Calculated properties

Within r²SCAN, sigma-9 (221)[1-10] symmetric tilt grain boundary in bcc Mo containing Ta (substituting for Mo 2.7 Å from the boundary plane, one solute atom per 0.89 nm²) (remark: this method missed its lab check) is found to have a segregation energy ΔE_seg from a bulk Mo substitutional site (negative if bound) of 0.04 eV.
A Si atom (in C3H9Si; bonded to 3 C, and to O of the surface) of reacted SiMe3Cl (split into C3H9Si (on O) and Cl (with no bond to the surface)) on Ge(100)-(2×1), with one OH and one H on each dimer, and every OH on the same side of the row (coverage 0.78 per nm²) was studied in r2SCAN on r2SCAN+rVV10 geometries (remark: other products may be lower), where its ground-state partial charge on Si from Bader analysis equals 2.89 e, its net Bader charge of the core-ionized silicon atom, core-hole charge included equals 2.13 e and its Bader electron gain ΔN of the adsorbate in response to core ionization (overestimates the transferred charge) equals 0.22.
Within PBEsol on rescaled r2SCAN geometries, an unsupported (111) film with a thickness of 1.76 nm, made of Rh (space group Fm-3m, cubic) (8 atomic layers, with 8 F atoms/nm² adsorbed in an ordered layer on the top face, 300 K, current along [10-1]) (remark: not checked against measurements; for the clean film: the relaxation wasn't fully converged; for the clean film: functionals differ widely on its moments) is found to have a ballistic conductance relative to the clean film along the same crystal direction of 0.891.
gaseous ScOF (name: fluorooxoscandium) was studied in ωB97X-D3(BJ), where its Sc–O distance equals 1.671 Å, its Sc–F distance equals 1.906 Å and its F-Sc-O bond angle equals 124 °.
Within transition-state theory on rev-vdW-DF2//r2SCAN+rVV10, the reaction SiCl4 → SiCl3* + Cl* (opening one of the surface's Si-O bonds) on dehydrated a-SiO2 (1.4 free OH nm⁻², strained and exposed Si) (1.45 nm² cell, gas at 10 Pa) (remark: this method missed its lab check on sticking probabilities; one patch of a glass that a learned potential made; the product can fall back, so it assumes a further step that takes 1 s; the slab has a lower form) is found to have a log10(net TOF / s⁻¹) at 150 °C, without competing reactions of -2.9, a log10(net TOF / s⁻¹) at 250 °C, without competing reactions of -2.4, a log10(net TOF / s⁻¹) at 350 °C, without competing reactions of -3.3 and a log10(net TOF / s⁻¹) at 450 °C, without competing reactions of -4.6.
The close-packed step edges (alternating A/B) on the (0001) face of Ti (space group P6_3/mmc, hexagonal) (unreconstructed, one layer high, from the vicinal (01-19) surface with terraces 11.3 Å wide, mean of two alternating steps) was studied in GGA-PBEsol (remark: the same calculation in r2SCAN+rVV10 missed its lab check), where its step formation energy E_step per unit cell along the step equals 236 meV and its formation energy per unit length of step edge equals 81.3 meV/Å.
An O atom (bonded to 1 Ga and 3 Zn; 2.77 Å from the defect) at an O vacancy holding one H (charge +1; as H on metal; the missing O was bonded to 1 In, 1 Ga and 1 Zn; nearest metals Ga at 1.5 Å, Zn at 2.4 Å, In at 3.3 Å, Zn at 3.4 Å and Zn at 3.4 Å) in amorphous InGaZnO4 of low density (5.24 g/cm³) was studied in LAK on r2SCAN geometries (remark: such values missed their lab check; a learned potential made the glass), where its ¹⁷O quadrupole coupling constant (C_Q) equals -1.41 MHz.
Within r2SCAN+rVV10, the reaction Ge (second layer) + Si (top layer) → Ge (top layer) + Si (second layer) (direct exchange between the top two layers; the two bonded atoms swap places directly, with no adatom or vacancy to help) on H-covered Si(001)-2×1, strained by −1.5% in its plane (2.29 nm² cell) (remark: not checked against measurements; a spin crossing wasn't calculated; a structure isn't fully relaxed) is found to have a forward activation energy of 3.43 eV and a reverse activation barrier E_a(rev) of 3.33 eV.
the gas-phase reaction Si(NH2)(OMe)3 → Si(NH2)(OMe)2 + OMe was studied in ωB97M(2)//PBE0-D3(BJ) (remark: not checked against measurements), where its bond dissociation enthalpy, ΔH_298 equals 515.8 kJ mol⁻¹.
bare GaAs(110) was studied in HSE06+D3(BJ)//r2SCAN+rVV10 (remark: a thin slab's edges, which may be those of its other face), where its valence band maximum relative to the vacuum level equals -5.33 eV and its conduction band minimum relative to the vacuum level equals -4.00 eV.
the polar dissociation of an isolated BBr2(SH) molecule to BBr(SH)⁺ and Br⁻ by electron impact was studied in PBE0-D3(BJ)//ωB97X-D3(BJ) (remark: not checked against measurements), where its 0 K thermochemical threshold energy equals 8.13 eV.
the Pca21-HfO2 90° domain wall (head-to-tail, (101) plane) (a twin that exchanges a and c, by the operation (c,-b,a)) was studied in GGA-PBEsol (remark: not checked against measurements), where its domain-wall energy equals 604.8 mJ/m², its DW motion barrier for a uniform one-step displacement of the whole wall, O confined to its cation tetrahedron equals 82.1 mJ/m² and its change in polarization across the wall, with oxygen staying in its cation tetrahedron equals 75.5 μC/cm2.
Within LAK on r2SCAN geometries, a Zn atom (bonded to 4 O; 4.00 Å from the defect) at an O vacancy holding one H (charge -1; as H on metal; the missing O was bonded to 2 In and 2 Zn; nearest metals Zn at 1.5 Å, Zn at 2.1 Å, In at 2.5 Å, In at 2.5 Å and In at 2.9 Å) in amorphous In-Ga-Zn oxide (In:Ga:Zn = 2:1:1) (remark: such values missed their lab check; a learned potential made the glass; it may ionize in a larger cell; metals trap two of the electrons, and in HSE06 such forms are almost never as stable as charge +1; includes a lasting rearrangement of the glass) is found to have a ⁶⁷Zn quadrupolar coupling constant C_Q of -17.6 MHz.
Within rev-vdW-DF2, SiH3SiH2SiH2 adsorbed on the Si-terminated NbSi2(10-12) surface (remark: this method missed its lab check; some starts fell apart, so it may be short-lived) is found to have a formation energy referenced to gas-phase SiH4 and H2 of -1.70 eV.
Within HISS, oxygen vacancy (V_O) close to the interface between amorphous HfO2 and amorphous InGa3Zn2O8 (2.5 Å into the amorphous InGa3Zn2O8 from interface 1, total charge 0, reaction: the O vacancy + H2 → 2 H on its cations) (remark: one path at one site in one model; not checked against measurements) is found to have an initial-state energy relative to the isolated neutral site and gas-phase H2 of 0.40 eV, an apparent reaction barrier measured from the isolated neutral site and gaseous H2 of 1.80 eV and a final-state energy on the reaction path, measured from the unreacted neutral site and isolated H2 of 0.26 eV.
Within DD-RSH-CAM, Ta on B's site in Al7BN8 (space group Cm) (an ordered alloy) (remark: spin-orbit coupling matters here, and is left out; less sure for a partly filled d or f shell) is found to have a (2+/+) level relative to the valence band maximum of 3.49 eV, a (2+/+) level's depth below the conduction band minimum of 2.42 eV, a (+/0) level relative to the valence band maximum of 4.13 eV and a (+/0) level's depth below the conduction band minimum of 1.79 eV.